DFT results

According to r2SCAN+rVV10, RbAlS3 [Cc, monoclinic] has a pressure derivative of the band gap of -11.4 meV/GPa, a computed V(dE_g/dV) of 0.20 eV, a computed volume deformation potential of the minimum direct band gap of -0.12 eV and a bulk modulus under hydrostatic loading of 17.6 GPa.

At the r2SCAN level, chalcocyanite (CuSO4) shows a pressure derivative of the band gap of -19.0 meV/GPa, a computed V(dE_g/dV) of 1.25 eV, a computed volume deformation potential of the minimum direct band gap of 0.68 eV, a d ln M/d ln V of -0.11 and a bulk modulus under hydrostatic loading of 65.7 GPa.

At the r2SCAN+U level, MgMn3O7 [R-3] shows a pressure derivative of the band gap of 14.5 meV/GPa, a computed V(dE_g/dV) of -1.34 eV, a computed volume deformation potential of the minimum direct band gap of -1.86 eV, a d ln M/d ln V of 0.23 and a bulk modulus under hydrostatic loading of 92.2 GPa.

At the r2SCAN level, Zr2TiSnO8 [P2, monoclinic] shows a pressure derivative of the band gap of 25.2 meV/GPa, a computed V(dE_g/dV) of -4.63 eV, a computed volume deformation potential of the minimum direct band gap of -3.46 eV and a bulk modulus under hydrostatic loading of 184 GPa.

According to r2SCAN+U, CoMoO3(SeO3)·H2O [P-1, triclinic] has a pressure derivative of the band gap of -41.3 meV/GPa, a computed V(dE_g/dV) of 2.21 eV, a computed volume deformation potential of the minimum direct band gap of 2.28 eV, a d ln M/d ln V of -0.02 and a bulk modulus under hydrostatic loading of 53.4 GPa.

At the r2SCAN+rVV10 level, CsS3 [P-1, triclinic] shows a pressure derivative of the band gap of -84.5 meV/GPa, a computed V(dE_g/dV) of 1.28 eV, a computed volume deformation potential of the minimum direct band gap of 0.36 eV and a bulk modulus under hydrostatic loading of 15.2 GPa.

According to r2SCAN+rVV10, RbAuBr4 [P2_1/c, monoclinic] has a pressure derivative of the band gap of -73.3 meV/GPa, a computed V(dE_g/dV) of 1.05 eV, a computed volume deformation potential of the minimum direct band gap of 0.30 eV and a bulk modulus under hydrostatic loading of 14.3 GPa.

According to r2SCAN+rVV10, Cu2InAlTe4 [I-4, tetragonal] has a pressure derivative of the band gap of 66.8 meV/GPa, a computed V(dE_g/dV) of -3.69 eV, a computed volume deformation potential of the minimum direct band gap of -3.83 eV and a bulk modulus under hydrostatic loading of 55.3 GPa.